Computed values

With Boltzmann equation in PET-MAD, on a structure that the potential relaxed and DFT didn't, we obtain for SrPdRh2O6 (C2/m) (temperature: 300) an average lattice thermal conductivity at room temperature from the Boltzmann transport equation with a machine-learned potential of 18.01 W/(m·K), a phonon thermal conductivity in the direction of highest conductivity at room temperature from Boltzmann transport calculations with an ML potential of 25.90 W/(m·K), a lowest directional lattice thermal conductivity at room temperature from the Boltzmann transport equation with a machine-learning interatomic potential of 4.57 W/(m·K), a max/min LTC anisotropy at room temperature (MLIP-BTE) of 5.66, a direction-averaged LTC in the isotopically pure limit at room temperature (MLP-based phonon BTE) of 18.34 W/(m·K) and a mean relative phonon linewidth at room temperature (BTE, machine-learning potential) of 0.6 %.
With Boltzmann equation in PET-MAD, on a structure that the potential relaxed and DFT didn't, we obtain for SrAg2GeSe4 (I222) (temperature: 300) an average lattice thermal conductivity at room temperature from the Boltzmann transport equation with a machine-learned potential of 0.61 W/(m·K), a phonon thermal conductivity in the direction of highest conductivity at room temperature from Boltzmann transport calculations with an ML potential of 0.82 W/(m·K), a lowest directional lattice thermal conductivity at room temperature from the Boltzmann transport equation with a machine-learning interatomic potential of 0.47 W/(m·K), a max/min LTC anisotropy at room temperature (MLIP-BTE) of 1.75, a direction-averaged LTC in the isotopically pure limit at room temperature (MLP-based phonon BTE) of 0.62 W/(m·K) and a mean relative phonon linewidth at room temperature (BTE, machine-learning potential) of 6.0 %.